Computed values

crystal, space group, system, functional, remark, result
HgPb2Br4, C2/m, -, SOGGA, -, CBM effective mass 0.24 m₀
ZnSeF, #5, "(100) surface plane, film thickness 10.2 Å", r2SCAN, -, IP 5.96 eV
VSnPtSe6, #8, "2D form, 2-layer slab", HSEsol, doubtful: this k-mesh is coarse for a metal, vacuum work function 5.96 eV
FeNi6, #148, "(10-11) surface plane, film thickness 4.1 Å", HISS, -, DOS near E_F (about ±0.2 eV) 0.294 states/eV per atom; largest local magnetic moment (spin contribution) 3.348 μB
RuCuO4, -, "(010) surface slab, t_film ≈ 9 Å, surface ∥ parent {100}_tet", PBEsol+DMFT, -, largest persistent d-electron local moment in the paramagnet 0.438 μB; largest instantaneous d-shell magnetic moment 1.753 μB; quasiparticle mass renormalisation 1.469
Ca4La3YIr4Zn4, #5, -, optB88-vdW, -, theoretical band-gap energy 0.00 eV
Ba2CdAsBi, #36, -, HSE12, -, theoretical largest gap near E_F 0.647 eV; theoretical HOMO-LUMO energy gap ΔE_HL 0.647 eV
Zr3SSe4Te, #156, "As atom occupying a S lattice site, on 1 of 4 sublattice sites", LDA, doubtful: it includes the strain energy of another functional's geometry, substitutional energy 2.16 eV
Co2CuAl2, #166, -, r2SCAN, -, DOS near E_F (about ±0.4 eV) 0.583 states/eV per atom; spin polarization near E_F -39.68 %; largest local magnetic moment (spin contribution) 1.607 μB
YRu2Ga2C, #123, "Fe atom occupying a Ru lattice site, on 1 of 8 sublattice sites", PET-OMat-S (machine-learned potential), -, substitutional energy 0.29 eV
Sc3NiGa3Si2, #157, "neutral Sc vacancy, 27-atom supercell, referenced to the pure elements", LDA, doubtful: it includes the strain energy of another functional's geometry, defect formation enthalpy ΔH_f 3.13 eV
Ir2PtCuAl8, #89, "neutral Ir vacancy (next to 8 Al and 2 Pt), 24-atom supercell, referenced to the pure elements", PET-MAD-S 1.6 (machine-learned potential), -, defect formation enthalpy ΔH_f 2.55 eV
cobalt trichloride, #12, "2D form, 2-layer slab", r²SCAN+rVV10, -, IP 7.14 eV
CaSnF6, #225, "(001) surface plane, film thickness 12.7 Å", LDA, doubtful: it includes the strain energy of another functional's geometry, surface energy per unit area 0.38 J/m²
Sn2Ge2Si3, #1, "neutral Si vacancy (site 6 of 6), calculated in a cell of 28 atoms", r2SCAN, -, theoretical HOMO-LUMO energy gap ΔE_HL 0.000 eV
MgSn3Zn2O6, Pmm2, "neutral Sn vacancy (site 1 of 2), 24-atom cell", r²SCAN0, -, theoretical largest gap near E_F 1.237 eV; theoretical HOMO-LUMO energy gap ΔE_HL 1.074 eV